## IGZO [R3m], interstitial fluorine, modeled as ordered, 1 x 10^20 defects per cm^3 of charge -1, ignoring phonon scattering by free carriers, mean over all directions
r2SCAN + T-matrix and Boltzmann transport results
remark: this method missed its lab check on dopants that give free carriers; the defect's scattering is probably a little low; the real, disordered material conducts heat much less well; probably a little high, from the phonon mesh
loss of lattice thermal conductivity (LTC) at 300 K: 15 %
additional thermal resistivity at 300 K: 7.4 m K/kW

## cubic diamond (carbon), substitutional oxygen atom, q = +1, S = 1/2, n_def = 1 × 10²⁰ cm⁻³, no scattering by free electrons or holes
HSE06 (partly with r2SCAN force constants) + T-matrix and Boltzmann transport results
remark: the same calculation in r2SCAN missed its lab check on dopants that give free carriers; leaves out scattering by the defect's spin or reorientation; from a small supercell, whose images affect the defect strongly
loss of lattice thermal conductivity (LTC) at 300 K: 62 %
additional thermal resistivity at 300 K: 0.62 m K/kW

## alpha-gallium(III) nitride, hafnium on the gallium site, +1 charge state, 1 × 10²⁰ defects per cm³, excluding scattering by free carriers, isotropic average
r2SCAN + T-matrix and Boltzmann transport results
remark: this method missed its lab check on dopants that give free carriers; the defect's scattering is probably a little low
loss of lattice thermal conductivity (LTC) at 300 K: 56 %
additional thermal resistivity at 300 K: 5.3 m K/kW

## alpha-aluminium oxide, interstitial silicon, +4 charge state, 1 × 10²⁰ defects per cm³, excluding scattering by free carriers, isotropic average
PBEsol (partly with r2SCAN force constants) + T-matrix and Boltzmann transport results
remark: the same calculation in r2SCAN missed its lab check on dopants that give free carriers; the defect's scattering is probably a little low
loss of lattice thermal conductivity (LTC) at 300 K: 28 %
additional thermal resistivity at 300 K: 11 m K/kW